First-principles data

HSE06 with spin–orbit coupling gives electrons in Cu2CdGeSe2S2 (space group Fmm2) a Seebeck coefficient at 600 K (doping 1e+18 per cm³) of -341 μV/K, a Seebeck coefficient at 600 K (doping 1e+19 per cm³) of -161 μV/K and a Seebeck coefficient at 600 K (doping 1e+20 per cm³) of -63 μV/K.
r2SCAN gives Ca5NbN5 (space group Cm) (remark: signs depend on the cell's orientation) a piezoelectric stress coefficient (e11) of 0.54 C/m², a piezoelectric stress coefficient (e12) of -0.34 C/m², a piezoelectric stress coefficient (e13) of 0.04 C/m², a piezoelectric stress coefficient (e15) of -0.10 C/m², a piezoelectric stress coefficient (e24) of 0.13 C/m² and a piezoelectric stress coefficient (e26) of -0.39 C/m².
r2SCAN predicts that CsLiSO3·2H2O (space group Cm) has a vibrational free energy (50 K) of 151 meV/atom, a vibrational free energy (100 K) of 148 meV/atom, a vibrational free energy (200 K) of 137 meV/atom, a vibrational free energy (298 K) of 120 meV/atom, a vibrational free energy (600 K) of 41 meV/atom and a vibrational free energy (1000 K) of -111 meV/atom.
HSE06 with spin–orbit coupling gives mobile holes (h⁺) in tellurium (Te) (space group R-3) a highest power factor over relaxation time (300 K) of 54 ×10¹⁰ W/(m K² s), a highest power factor over relaxation time (600 K) of 120 ×10¹⁰ W/(m K² s) and a highest power factor over relaxation time (900 K) of 150 ×10¹⁰ W/(m K² s).